Calculations on HfV3O6 (hafnium vanadium oxide) (space group R-3, No. 148) (-2.4% (0001) biaxial strain, out-of-plane dimension fixed) with hybrid DFT (HSE06) yield a calculated lowest direct band-gap energy E_dir of 2.420 eV and a ⟨σ_∥⟩ (tension positive) of -9.545 GPa.

With vdW-DF-cx, we obtain for Ba2La2O5 (barium lanthanum oxide) (space group P2_1/c, No. 14) (+1.5% (001) biaxial strain, out-of-plane dimension fixed) a calculated lowest direct band-gap energy E_dir of 3.752 eV.

With MN15, we obtain for anticotunnite Li2O ((100)-plane biaxial strain: +3%) a calculated lowest direct band-gap energy E_dir of 8.623 eV.

With B1WC, we obtain for cubic spinel CdIn2O4 (at 4 GPa) a calculated lowest direct band-gap energy E_dir of 2.478 eV.

Calculations on Cs2AuCuTe2 (cesium gold copper telluride) (space group C2/m, No. 12) (constrained to the Rb2AuCuTe2 lattice) with hybrid DFT (HSE06) yield a calculated lowest direct band-gap energy E_dir of 2.277 eV.

With MS2, we obtain for Pb5STe4 (space group R-3m, No. 166) a calculated lowest direct band-gap energy E_dir of 0.622 eV.

Calculations on CdZn4S2Se3 (space group Imm2, No. 44) ((100)-plane biaxial strain: -3%) with DFT (r2SCAN) yield a calculated lowest direct band-gap energy E_dir of 1.791 eV.

Calculations on C8H6Se2 (space group P21/c) (on the lattice of C8H6S2) with DD-r²SCANH yield a calculated lowest direct band-gap energy E_dir of 4.263 eV.